First-principles data

We ran DFT-PBEsol on PtSnSe4 (#74) (remark: doubtful: the gap is so narrow that the bands may be inverted) and found that its hole eff. mass (directional harmonic avg.) is 0.481 mₑ.

When BeZn7Se7Te (#156) is calculated with DFT (r2SCAN), the hole eff. mass (directional harmonic avg.) is 0.336 mₑ.

When HgZn5STe3Se2 (Pm) is calculated with DFT (r2SCAN), the hole eff. mass (directional harmonic avg.) is 0.253 mₑ.

When CdMnS2 (#115) is calculated with r²SCAN+rVV10 (remark: not the ground state; doubtful), the hole eff. mass (directional harmonic avg.) is 0.828 mₑ.

When PN2Cl5 (#1) is calculated with rev-vdW-DF2 (remark: doubtful), the hole eff. mass (directional harmonic avg.) is 5.008 mₑ.

When CsGeO6Cl (#149) (+1.6% strain applied along the [11-20] axis) is calculated with r²SCAN+D3(BJ) (remark: doubtful), the hole eff. mass (directional harmonic avg.) is 5.627 mₑ.

We ran PBEsol+D3 on Na2CsAs (#166) (remark: doubtful: the gap is so narrow that the bands may be inverted) and found that its hole eff. mass (directional harmonic avg.) is 0.156 mₑ.

When K3SiH7 (#127) is calculated with DFT-PBEsol, the hole eff. mass (directional harmonic avg.) is 1.822 mₑ.

We ran DFT-PBEsol on Cd2Nb2O7 (C2/m) (remark: doubtful) and found that its hole eff. mass (directional harmonic avg.) is 1.780 mₑ.

When cadmium metaborate (#87) (-2.4% strain applied along the [001] axis) is calculated with GLLB-SC, the hole eff. mass (directional harmonic avg.) is 1.593 mₑ.

We ran DFT (r2SCAN) on Sr3Al3Ge2TaO14 (#150) (in the unit cell of Sr3Ga3Ge2TaO14) (remark: doubtful) and found that its hole eff. mass (directional harmonic avg.) is 3.062 mₑ.

When SrBa2Br6 (#189) is calculated with AM05, the hole eff. mass (directional harmonic avg.) is 1.020 mₑ.

When Sn2TeO5 (#114) is calculated with DFT-PBEsol, the hole eff. mass (directional harmonic avg.) is 3.238 mₑ, the modulus of rigidity (Hill average) is 15.85 GPa, the Young's modulus E in the Hill approximation is 38.08 GPa, the elastic modulus C11 is 37.55 GPa and the elastic modulus C12 is 15.29 GPa.

When ordered Hf0.5Zr0.5SnS4 (#12) (biaxially strained by +1.2% in the (001) plane) is calculated with DFT-PBEsol (remark: doubtful: the gap is so narrow that the bands may be inverted), the hole eff. mass (directional harmonic avg.) is 0.301 mₑ.

When C14H12O8S4 (#2) (-0.5% strain applied along the [001] axis) is calculated with rVV10 (remark: doubtful: the cell isn't fully relaxed), the hole eff. mass (directional harmonic avg.) is 2.127 mₑ, the E(ε) − E(0) is 0.054 meV atom⁻¹ and the σ (uniaxial, tension positive) is -0.070 GPa.

We ran DFT-PBEsol on ZnCu2O4 (#88) (biaxially strained by -1.2% in the (001) plane) (remark: doubtful) and found that its hole eff. mass (directional harmonic avg.) is 3.338 mₑ.

When ordered Mg0.25Zn0.75Te (#215) is calculated with DFT-PBEsol, the hole eff. mass (directional harmonic avg.) is 0.225 mₑ, the modulus of rigidity (Hill average) is 19.42 GPa, the Young's modulus E in the Hill approximation is 51.00 GPa, the elastic modulus C11 is 62.45 GPa and the elastic modulus C12 is 36.91 GPa.

When CBrN (#107) is calculated with r²SCAN+D4 (remark: doubtful), the hole eff. mass (directional harmonic avg.) is 1.581 mₑ.

When InBN2 (P3m1) is calculated with DFT-PBEsol, the hole eff. mass (directional harmonic avg.) is 0.375 mₑ.

When BiLiO2 (#11) is calculated with WC (remark: doubtful), the hole eff. mass (directional harmonic avg.) is 1.378 mₑ.

We ran DFT (r2SCAN) on CH2ClI (#33) and found that its hole eff. mass (directional harmonic avg.) is 2.716 mₑ.

We ran DFT (LDA) on Ba2GaNbO6 (P4/mmm) (-2.4% uniaxial strain along [100]) (remark: doubtful) and found that its hole eff. mass (directional harmonic avg.) is 1.369 mₑ.

When a 2D slab of tin disulfide is calculated with rev-vdW-DF2, the hole eff. mass (directional harmonic avg.) is 0.466 mₑ.

We ran HLE17 on Ga2STe2 (#44) (remark: doubtful) and found that its hole eff. mass (directional harmonic avg.) is 0.511 mₑ.